{"formula": "Pd-In compound Pd3In", "sg": "Pm-3m, no. 221", "case": "+2% uniaxial strain along [001], other dimensions held", "xc": "LDA", "lowest zone-center optical phonon frequency (negative if imaginary) [cm^-1]": 118.7}
{"formula": "MgVO3", "sg": "Cmcm", "case": "-2% uniaxial strain along [001]", "xc": "PBEsol+U", "largest local spin magnetic moment μ_spin [μB]": 1.036}